Computed values

| crystal | symmetry | system | method | remark | result |
|---|---|---|---|---|---|
| AuLuSi (11-20) | P-6m2 | 6.4-Å-thick slab | hybrid DFT (HSE06) | doubtful | E<sub>vac</sub> − E<sub>F</sub> 4.2 eV |
| Ti8C4NO3 | R-3m | - | SCAN+rVV10 | - | density of states N(E) averaged over approximately E<sub>F</sub> ± 0.4 eV 0.369 states/eV per atom |
| InCoTi<sub>2</sub> | C2/m | - | hybrid DFT (HSE06) | doubtful: it includes the strain energy of another functional's geometry | ΔE<sub>f</sub> -0.2 eV/atom |
| IrFe<sub>2</sub> (110) | C2/m | 5.3-Å-thick slab | HISS | - | E<sub>vac</sub> − E<sub>F</sub> 4.3 eV |
| Hf<sub>2</sub>CN<sub>4</sub> (11-20) | P-3m1 | 8.8-Å-thick slab | DFT (r2SCAN) | - | electron affinity 2.8 eV |
| YLaGe<sub>3</sub> | Cmcm | - | PET-MAD-S 1.6 (machine-learned potential) | without LO-TO splitting | ω<sub>max</sub>(Γ) 209 cm-1 |
| Pd5Au4Ag2 | P-1 | (100) surface, 9.5 Å film | DFT (PBEsol) | - | density of states N(E) averaged over approximately E<sub>F</sub> ± 0.2 eV 0.625 states/eV per atom |
| ZnGa2SnN4 | Pmm2 | neutral N vacancy (next to 2 Ga and 2 Zn), 32-atom cell, from the pure elements | DFT (r2SCAN) | - | formation enthalpy 2.6 eV |
| PtLu<sub>2</sub> | Pnma | - | DFT (PBEsol) | - | volume 22 A^3/atom |
| Ni<sub>4</sub>Pd | I4/mmm | - | DFT (PBEsol) | - | volume 11 A^3/atom |
| Na<sub>6</sub>AsBi (11-20) | P-6m2 | 13.1-Å-thick slab | hybrid DFT (HSE06) | - | electron affinity 3.4 eV |
| Nb2Mo2S3Se5 | P3m1 | Cr substituting for Nb (site 2 of 2), 1 in 6 | HISS | - | total spin magnetic moment of the cell 4.892 μ_B; highest spin moment of any atom 2.921 μ_B |